## CaMgAg [Pnma]
r²SCAN results
plasma energy: 4.8 eV
root mean square Fermi speed: 0.65 ×10⁶ m/s
states of both spins at Fermi level: 0.51 per eV per atom
electron phonon coupling lambda: 0.24
transport electron phonon coupling: 0.24
phonon energy below which half of the transport coupling lies: 15 meV

## Ta₄C₃ [R3m]
r²SCAN results
plasma energy: 2.0 eV
root mean square Fermi speed: 0.33 ×10⁶ m/s
states of both spins at Fermi level: 0.18 per eV per atom
electron phonon coupling lambda: 0.29
transport electron phonon coupling: 0.26
phonon energy below which half of the transport coupling lies: 20 meV